DFT results

Compound & Symmetry & Case & experiment & Theory & Remark & Result \\
\hline
alpha-NaAlH$_{4}$ & - & -4.5% biaxial strain in the (001) plane, other dimensions held & - & GW (G₀W₀@PBE) & - & computed energy band gap 6.78 eV \\
Sn5Pb4Si & R3m & - & - & AM05 & - & electronic DOS in a window of about ±0.2 eV centered on the Fermi energy 0.208 states/eV per atom \\
rock-salt InN & - & on the lattice of ZrN & unstrained InN (wurtzite, P63mc): Debye temperature = 660 K (calorimetric, calorimetry) & PET-MAD-S 1.6 (machine-learned potential) & - & polycrystalline P-wave velocity 6.545 km/s; polycrystalline transverse sound velocity 3.678 km/s; Θ$_{D}$ (elastic) 529.8 K \\
Sn$_{2}$GeCdO$_{4}$ & - & sheet & - & DFT (PBEsol) & doubtful & b-axis lattice constant 6.923 Å \\
Hf$_{3}$TiS$_{8}$ & P2/m & -0.75% biaxial strain in the (001) plane & - & PBE+D3(BJ) & - & hole conductivity effective mass (directional harmonic mean) 0.567 mₑ; strain energy per atom 1.414 meV/atom; half-trace of the in-plane stress tensor (compression negative) -1.328 GPa \\
Cs$_{2}$ClBr & P4/mmm & +3% biaxial strain in the (001) plane & - & DFT (PBEsol) & - & out-of-plane strain ε$_{⊥}$ for the (001) orientation -1.260 % \\
GaAl$_{6}$BN$_{8}$ & P-42m & - & - & PET-OMAD-S (machine-learned potential) & - & isotropic shear modulus μ (Hill approximation) 123.8 GPa; polycrystalline Young's modulus (Hill) 310.0 GPa; elastic constant C$_{11}$ 319.3 GPa; elastic constant C$_{12}$ 146.5 GPa; elastic constant C$_{13}$ 162.5 GPa; elastic constant C$_{33}$ 294.9 GPa \\
alpha-Ta$_{2}$C & - & -1.2% biaxial strain in the (0001) plane & - & DFT (PBE) & doubtful & mean carrier speed at the Fermi energy 4.022 10⁵ m/s \\